Simulation summary

- InGaZnO4 in the amorphous phase, O atom (bonded to 4 In; 3.52 Å from the defect) at interstitial H (charge +1; as a hydroxyl; nearest metals Ga at 2.4 Å, In at 2.5 Å, In at 2.7 Å, In at 2.9 Å and In at 3.0 Å): r²SCAN (remark: such values missed their lab check; a learned potential made the glass) ¹⁷O C_Q -1.98 MHz, EFG asymmetry parameter η 0.80